When PbPd2As2 (space group P4/nmm) is calculated with GGA-PBE, the enthalpy of formation is -0.25 eV/atom.